First-principles data

Within rev-vdW-DF2, MoO₂I₂(ads) → MoOI₂(ads) + O(ads) on Mo(110) at a Si precoverage of 10.7 nm⁻² (1.12 nm² cell) (remark: the surface itself rearranges; the layer rearranges into a higher form than its reference, and a lower one may exist; DFT didn't follow the whole path; a reactant or product has no intact minimum) is found to have a breaking Mo-O bond distance at the TS of 2.28 angstrom, a magnitude of the TS imaginary frequency with the slab atoms held fixed of 25 cm^-1 and a net charge on the adsorbate at the saddle point (Bader partitioning) of -2.81 e.